Simulation summary

amorphous Si3N4 with 4.3 NH2 and 4.3 NH per 100 Å² of surface, reaction N-H* + MoO2Br2 → N-MoO2Br* + HBr at a full inhibitor layer of acetylacetone (enol) (bound by Hacac + NH2* → C5H7O2* + NH3; 3.4 per nm²), cell footprint 1.16 nm², gas pressure set to 10 Pa | transition-state theory on rev-vdW-DF2//r²SCAN+rVV10 (remark: not checked against measurements; a higher saddle may lie on the way; an unconfirmed saddle; its edge-sharing tetrahedra may be unusually reactive; one patch of a glass that a learned potential made; other bonds change too; the separated products may be too high; the slab has a lower form; with estimated vibrations) | log10(net TOF / s⁻¹) at 250 °C, without competing reactions: -15.9 | log10(net TOF / s⁻¹) at 400 °C, without competing reactions: -12.4 | log10(net TOF / s⁻¹) at 550 °C, without competing reactions: -10.2
amorphous gallium zinc oxide with an atomic Ga:Zn ratio of 5:1, O atom (bonded to 2 Ga and 1 Zn; 3.70 Å from the defect) at an O vacancy (charge 0; the missing O was bonded to 2 Ga and 2 Zn; nearest metals Ga at 1.5 Å, Ga at 1.7 Å, Zn at 2.5 Å, Zn at 2.6 Å and Ga at 3.3 Å) | DFT-r2SCAN (remark: such values missed their lab check; a learned potential made the glass) | oxygen-17 quadrupolar coupling C_Q: 4.37 MHz | electric-field-gradient (EFG) asymmetry η: 0.47
gas-phase reaction In(dmamp) → In + dmamp, dmamp: 1-dimethylamino-2-methyl-2-propoxo | a collision-limit estimate on ωB97M-V//PBE0-D3(BJ) (remark: not checked against measurements; spin-orbit coupling is treated only roughly) | common logarithm of an upper bound on the high-pressure-limit rate constant in s⁻¹ at 200 °C: -23.4 | common logarithm of an upper bound on the high-pressure-limit rate constant in s⁻¹ at 300 °C: -16.3 | common logarithm of an upper bound on the high-pressure-limit rate constant in s⁻¹ at 400 °C: -11.3
homonuclear pair of neutral boron atoms in isolation, lowest state found, referenced to the free atoms | scalar-relativistic Hartree-Fock (remark: not checked against measurements) | potential energy of interaction with the atoms 0.25 Å apart: 448.1 eV | potential energy of interaction with the atoms 0.3 Å apart: 300.7 eV | potential energy of interaction with the atoms 0.35 Å apart: 209.2 eV | potential energy of interaction with the atoms 0.4 Å apart: 150.8 eV | potential energy of interaction with the atoms 0.45 Å apart: 112.3 eV | potential energy of interaction with the atoms 0.5 Å apart: 86.18 eV
gas-phase dissociative electron attachment e⁻ + BH2Ph → BH2 + Ph⁻ | ωB97M-V//ωB97X-D3(BJ) (remark: not checked against measurements) | thermodynamic threshold energy at 0 K: 4.07 eV
H/Si(001)-(2×1) (fully covered apart from the reacting sites), band of the Si-C stretch of CH bonded to C and Si (mixed with the motion of the slab's own bonds; 2 modes per cell) at the reacting site after the step C2H2(g) → C2H2* (at the two atoms of one dimer (bare Si and bare Si)), supercell cross-section 2.4 nm² | rev-vdW-DF2 (remark: the product may have lower forms) | ⟨d⟩ of the stretching bonds: 1.908 Å
a free-standing (100) film of 8 cation layers cut from anatase (I41/amd) TiO2, 2×1 cell, with 10 H2O taken up on each face per 72 Å² cell | one-shot HSE06 on r²SCAN+rVV10 orbitals and geometries (remark: not checked against measurements; these methods wrongly put other TiO2 phases below rutile) | relative energy (bulk P42/mnm rutile plus free H2O at 0 K taken as zero): -293.5 meV per cation | excess energy of the underlying bulk polymorph over bulk rutile (P42/mnm): -90.5 meV per cation
SrCu2As2 (I4/mmm), r2SCAN structure | r²SCAN + Boltzmann transport with a constant mean free path (remark: not checked against measurements) | transverse orbital magnetoresistance ratio averaged over three axes for field times mean free path of 100 T nm: 1.0 % | transverse orbital magnetoresistance ratio averaged over three axes for field times mean free path of 1000 T nm: 30 % | longitudinal orbital magnetoresistance Δρ/ρ at Bℓ = 100 T nm, averaged over three axes: 0.30 % | longitudinal orbital magnetoresistance Δρ/ρ at Bℓ = 1000 T nm, averaged over three axes: 7.8 %
hydroxylated monoclinic HfO2(-111) surface (2.3 terminal OH/nm², 2.3 bridging OH/nm²), C atom (bonded to H, C and N; one of 2 alike) of intact adsorbed 1,3-dimethylimidazol-2-ylidene, areal coverage of 0.76 per square nanometer | r²SCAN ΔSCF on r²SCAN+rVV10 geometries (remark: not checked against measurements) | core-level C 1s binding-energy shift (relative to C bonded to H, C and N in gaseous IMe): 0.40 eV | initial-state part of the C 1s shift (relative to C bonded to H, C and N in gaseous IMe): 1.40 eV | final-state (screening) part of the C 1s shift (relative to C bonded to H, C and N in gaseous IMe): -1.00 eV
Mo(110), with half a layer of O in threefold hollows (2×1), O atom (in C5O5W; bonded to C, and to Mo of the surface) of reacted W(CO)6 (split into C5O5W (on Mo and O) and CO (on Mo)), coverage 0.89 per nm² | r²SCAN on r²SCAN+rVV10 geometries (remark: other products may be lower) | ground-state partial charge on O from Bader analysis: -1.19 e | atoms-in-molecules (AIM) charge on O with the core vacancy present and its charge counted: -0.76 e | increase in the adsorbate's Bader electron population with the core hole (an overestimate of the charge transfer): 0.71
CH2NCH2 adsorbed on the Al/Co-terminated CoAl(110) surface | r²SCAN+rVV10//rev-vdW-DF2 (remark: the same calculation in rev-vdW-DF2 missed its lab check; the slab's lower magnetic state isn't used) | energy of formation from CH4(g), NH3(g) and H2(g): 1.99 eV
WC (P-6m2), Mo migration by the interstitial mechanism | PBEsol on r²SCAN geometries (remark: not checked against measurements) | migration barrier within the (001) plane: 2.43 eV | Em (3D), upper bound: 4.03 eV | E_sol of Mo at the highest saddle point (μ_Mo = E_bulk): 13.43 eV
cubic Ir (Fm-3m, #225), isolated 1.11 nm thick (111) slab, 5-atomic-layer slab, ordered F adsorption on the top side at a coverage of 7.8 × 10¹⁴ atoms/cm² | DFT-r2SCAN (remark: not checked against measurements) | energy of adsorption per fluorine atom from 1/2 F2, negative when bound, neglecting zero-point vibrations: -2.49 eV
reaction Ti(CH3CH(CH3)O)2* + H* → Ti(CH3CH(CH3)O)* + CH3CH(CH3)OH* on Si-terminated C49-TiSi2(021) (axes a < c < b) | optB88-vdW//rev-vdW-DF2 (remark: this method puts whole depositions too far uphill; the surface itself rearranges) | energy of reaction with all species adsorbed separately: 1.36 eV
hexagonal NTa (P-6m2, #187), isolated 1.01 nm thick (0001) slab, 7 atomic layers, Ta-terminated on both sides, T = 300 K, transport along [11-20] | PBEsol on rescaled r²SCAN geometries (remark: not checked against measurements; functionals differ widely on its moments) | width-normalized ballistic conductance at ΔEF = -0.2 eV: 10.5 G₀/nm | width-normalized ballistic conductance at ΔEF = -0.1 eV: 10.0 G₀/nm | width-normalized ballistic conductance at ΔEF = +0.1 eV: 7.25 G₀/nm | width-normalized ballistic conductance at ΔEF = +0.2 eV: 5.79 G₀/nm
amorphous SiO2 surface with an OH density of 4.1 nm⁻², reaction BuPO3H2 → O2P(OH)Bu* + H* (by O-H scission, opening one of the surface's Si-O bonds; BuPO3H2 = butylphosphonic acid), cell footprint 1.45 nm², gas pressure set to 10 Pa | transition-state theory on HSE06-D3(BJ)//r²SCAN+rVV10 (remark: r2SCAN+rVV10 missed its lab check on sticking probabilities; an unconfirmed saddle; one patch of a glass that a learned potential made; the product can fall back, so it assumes a further step that takes 1 s; the slab has a lower form; with estimated vibrations) | log10(net TOF / s⁻¹) at 150 °C, without competing reactions: -2.8 | log10(net TOF / s⁻¹) at 250 °C, without competing reactions: -3.2 | log10(net TOF / s⁻¹) at 350 °C, without competing reactions: -5.4 | log10(net TOF / s⁻¹) at 450 °C, without competing reactions: -7.0
gaseous TiF(NH3)⁻, triplet, anion of: amminefluorotitanium | ωB97X-D3(BJ) | energy of zero-point vibrations: 1.016 eV | lowest harmonic vibrational frequency: 81 cm⁻¹ | highest ν_harm: 3457 cm⁻¹
ethylenediamine-mediated aqueous-phase reaction of H2O with the silicon cluster model Si(SiH3)2(OH)-SiH3 that breaks the Si–Si bond, microsolvated by 3 extra waters, 1 mol/L etchant, associative route | LC-ωPBE-D3(BJ)/SMD//B3LYP-D4 (remark: this method missed its lab check; the change with temperature is unreliable) | decadic logarithm of the Eyring–Polanyi rate per bond in s⁻¹ at 80 °C with etchant at 1 mol dm⁻³: 4.3
gaseous Al(CH2Ph)Cl2⁺, doublet, cation of: (benzyl)dichloroaluminium | ωB97X-D3(BJ) | Hirshfeld charge of the aluminum atom: 0.60 e | Hirshfeld charge on the benzyl ligand: 0.65 e | charge on each chlorine atom by Hirshfeld partitioning: -0.12 e | Hirshfeld atomic spin population of aluminum: 0.08 | Hirshfeld spin population on the benzyl ligand: 0.90 | Hirshfeld spin density on each chlorine atom: 0.01
amorphous Ga2O3, O atom (neighbours Ga at 1.81 Å (which has 4 O), Ga at 1.87 Å (5 O), Ga at 2.01 Å (5 O); 2.74 Å from the defect) at an O vacancy holding one H (charge 0; as H on metal; the missing O was bonded to 2 Ga; nearest metals Ga at 1.2 Å, Ga at 2.2 Å, Ga at 3.2 Å, Ga at 3.5 Å and Ga at 3.5 Å) | HSE06 on r²SCAN geometries (remark: not checked against measurements; a learned potential made the glass; this form is never the stable one in HSE06) | isotropic ¹⁷O hyperfine constant a_iso: -30.2 MHz | smallest-magnitude principal component of the oxygen-17 hyperfine interaction: -24.5 MHz | principal value of A(¹⁷O) with the second-largest magnitude: -25.0 MHz | principal ¹⁷O hyperfine coupling constant of largest magnitude: -41.1 MHz
the C11b MoSi2(110) / CsCl-type RhAl(110) junction, listed from the bottom up, matched at 8:11 surface cells, strained by up to 2.2%, each crystal's close-packed rows turned from the last one's by 13° | DFT-PBEsol (remark: the same calculation in r2SCAN missed its lab check; an idealized interface) | work of adhesion Wad of the MoSi2 (lower)/RhAl (upper) interface: 3.06 J/m²
gas-phase reaction ReEt(CO)5 → ReEt(CO)4 + CO | ωB97M(2)//PBE0-D3(BJ) (remark: not checked against measurements) | bond dissociation enthalpy (BDE) at 298 K: 116.4 kJ/mol
clean Si0.25Ge0.75(001)-2×1, band of the bend of SiH bonded to two Cl and Si (the lower in wavenumber of 2 such; one mode per cell) at the reacting site after the step SiH2Cl2(g) → SiHCl2* + H* (at the two atoms of one dimer (bare Si and bare Si)), supercell cross-section 2.5 nm² | DFT-PBEsol (remark: not checked against measurements; the product may have lower forms) | IR intensity per cell with the field normal to the surface: 66 km/mol
HfN (B1) Σ17[001](410) STGB | RPBE (remark: not checked against measurements) | grain boundary energy: 1.761 J/m²
LiTaO3 (R3c), LiNbO3-type structure, in tension along [10-10], other stresses relaxed | DFT-r2SCAN | tensile stress (true) at 1% extension: 2.06 GPa | tensile stress (true) at 2.5% extension: 5.02 GPa | tensile stress (true) at 5% extension: 9.20 GPa | tensile stress (true) at 7.5% extension: 12.3 GPa | tensile stress (true) at 8.8% extension: 13.4 GPa | tensile stress (true) at 9.5% extension: 13.3 GPa
gas-phase dissociative electron attachment e⁻ + Si(OH)(OEt)3 → Si(OH)(OEt)2 + OEt⁻ | ωB97M-V//ωB97X-D3(BJ) (remark: not checked against measurements) | thermodynamic threshold energy at 0 K: 3.80 eV
clean Rh(111), Zr atom (bonded to 4 N, and to 3 Rh of the surface) of intact adsorbed Zr(NMe2)4, areal coverage of 1.01 per square nanometer | r²SCAN ΔSCF on r²SCAN+rVV10 geometries (remark: its lab check passed, but had no case like this; its calibration, in a metal, may not carry over; less sure for a transition metal in a compound) | binding energy Eb of the zirconium 3d5/2 level with respect to the Fermi energy after calibration to one experimental line: 180.02 eV
complex formation equilibrium CH4N2S + [Ni(H2O)6]²⁺ ⇌ [Ni(CH4N2S)(H2O)5]²⁺ + H2O in aqueous medium, ligand, in any protonation state: thiourea | r²SCAN-D4/SMD//B3LYP-D4 with 12 explicit outer waters (remark: the same calculation in ωB97M-V/SMD missed its lab check; the method's mean absolute error on like measurements is 1.9 log units; a structure keeps a stray imaginary mode) | log10 of the stability constant at 25 °C: 2.5
P at the Cu Σ11 (113) symmetric tilt GB with [1-10] tilt axis (fcc), solute concentration at the boundary of 1 atom/0.85 nm² | DFT-r2SCAN (remark: only its sign was checked against measurements) | Rice-Wang change in work of separation per solute atom, solute at its most stable site on either fracture surface (negative if embrittling): -1.14 eV | W_sep(segregated) − W_sep(clean), solute at the lowest-energy site on either fracture surface: -0.22 J/m²
zb-ZnO:Mg with Mg on 16.7% of cation sites, zero stress, one Zn40Mg8O48 special quasirandom structure (SQS) | DFT-PBEsol (remark: not checked against measurements) | ΔE vs. wurtzite (B4): 18.9 meV per formula unit
hydroxylated monoclinic ZrO2(-111) facet bearing 4.5 bridging OH groups per square nanometer, reaction butanal → C4H8O* (in which its C bonds to the surface's O), simulation cell cross-section 1.33 nm² | ωB97M-V//r²SCAN+rVV10 (remark: not checked against measurements) | reaction energy to the adsorbed products, relative to the separated reactants: -1.45 eV
a-Ga-Zn-O with an Ga:Zn atomic ratio of 1:2 | DD-RSH-CAM (Thomas-Fermi range) (remark: a learned potential made the glass; this method's gaps are too wide, to judge by measurements; larger cells give narrower gaps) | calculated bandgap with tail states included: 4.81 eV